{"formula": "In2Ga4Te3S3", "case": "Bi_Te (next to 3 Ga) in a sheet, 1 in 9", "xc": "PBEsol+D3", "remark": "doubtful", "work function [eV]": 5.4}
{"formula": "Pt2TeSCl4", "sg": "P1", "xc": "r²SCAN+rVV10", "density [g/cm³]": 6.032, "mean distance to the nearest neighbour [Å]": 2.305, "lattice constant a [Å]": 3.995, "lattice constant b [Å]": 6.677, "mean distance from Te to its 4 nearest neighbours [Å]": 2.619, "mean distance from S to its 4 nearest neighbours [Å]": 2.448}
{"formula": "TaNb2Ru5", "sg": "Pbam", "case": "(100) surface, 10.8 Å film", "xc": "DFT (LDA)", "work function [eV]": 4.1}
{"formula": "RuSe2", "sg": "C2/m", "xc": "PET-OMat-S (machine-learned potential)", "remark": "doubtful: it includes the strain energy of another functional's geometry", "formation energy [eV per atom]": -0.3, "lab value": "RuSe2 (Pa-3): formation enthalpy = -170.55 kJ/mol"}
{"formula": "(110)-oriented AlNbO4 surface", "sg": "I41md", "case": "9.1 Å film", "xc": "vdW-DF2", "ionization potential [eV]": 8.2}
{"formula": "(0001)-oriented TaCo2Ni surface", "sg": "R-3m", "case": "12.3 Å film", "xc": "DFT-PBEsol", "surface energy [J/m²]": 3.2}
{"formula": "(10-10)-oriented Ti2Rh3Cu surface", "sg": "P-3m1", "case": "7.4 Å film", "xc": "DFT-r2SCAN", "mean distance to the nearest neighbour [Å]": 2.513, "distance between the film's outermost nuclei [Å]": 6.025, "shortest distance between two atoms [Å]": 2.453}
{"formula": "(10-10)-oriented Ru4Pt surface", "sg": "P63/mmc", "case": "7.0 Å film", "xc": "DFT-HSE06", "work function [eV]": 5.0}
{"formula": "Al3NP2", "sg": "P63mc", "case": "neutral V_Al (next to 1 N), 48-atom cell", "xc": "DFT-r2SCAN", "remark": "doubtful: the moment doesn't fit the electron count, so bands are partly filled on this k-mesh", "calculated gap between filled and empty levels [eV]": 0.000}
{"formula": "YLuLa6O2", "sg": "Pmma", "xc": "HSE12s", "density of states within about 0.4 eV of the Fermi level [states/eV per atom]": 0.768}
{"formula": "BaCaPt", "sg": "P4/nmm", "case": "(100) surface, 11.8 Å film", "xc": "DFT-PBEsol", "density of states within about 0.2 eV of the Fermi level [states/eV per atom]": 0.522}
{"formula": "(10-10)-oriented Mn5Ir surface", "sg": "P-62m", "case": "11.3 Å film", "xc": "DFT-PBEsol", "calculated band gap [eV]": 0.0}